According to r²SCAN, one Mg interstitial in organosilicate glass (SiCOH) with one CH3 per Si (EF = Eg/2 above the VBM) (remark: not checked against measurements; the glass is a bond-switching model) has a most stable charge state of 2 e.

According to r2SCAN+rVV10, initially bare monoclinic ZrO2(-111), after adsorbing 6.8 HBr per nm² (1.33 nm² cell) (remark: a rebuilt layer, which a real surface needn't reach) has a mean Bader charge before the modification (surface Zr bonded to 1 Br of the added atoms) of 2.65 e, a mean Bader charge after the modification (surface Zr bonded to 1 Br of the added atoms) of 2.62 e, a mean length of the intact back bonds to O before the modification (surface Zr bonded to 1 Br of the added atoms) of 2.183 Å and a mean length of the intact back bonds to O after the modification (surface Zr bonded to 1 Br of the added atoms) of 2.145 Å.

At the r2SCAN+rVV10 level, P substitutional at the Se site of freestanding single-layer 1T-SnSe2 (remark: a lower bound, as the guest's own compounds aren't counted; not checked against measurements) shows a formation energy when neutral (Sn-rich, with P from black P) of 1.53 eV and a formation energy when neutral (Se-rich, with P from black P) of 2.09 eV.

At the ωB97M(2)//PBE0-D3(BJ) level, the gas-phase reaction Ni(CH2CHCH2)Cp → Ni(CH2CHCH2) + Cp (remark: not checked against measurements; far from the other functionals) shows a reaction enthalpy at 298 K of 485.5 kJ/mol.